Calculated properties

r²SCAN predicts that Hf2GeSiO8 in I-4m2 has a formation energy of -3.12 eV/atom. r²SCAN+rVV10 predicts that the potassium zinc antimonide KZnSb in P-6m2 has a formation energy of -0.49 eV/atom. r²SCAN+rVV10 gives Cd3AsCl3 in P-3m1 a formation energy of -0.96 eV/atom. r²SCAN gives the Hf-Ni-Rh compound Hf2NiRh5 in P4/mmm a formation energy of -0.74 eV/atom. r²SCAN predicts that RuRhSi2 in P21 has a formation energy of -0.69 eV/atom. vdW-DF3-opt2 gives InOI in Pca2_1 a formation energy of -1.05 eV/atom. r²SCAN+rVV10 predicts that the rubidium barium phosphide RbBaP in P6_3/mmc has a formation energy of -0.89 eV/atom. PBEsol predicts that the Ca-Mg-Pb compound CaMgPb2 in P4/mmm has a formation energy of -0.36 eV/atom.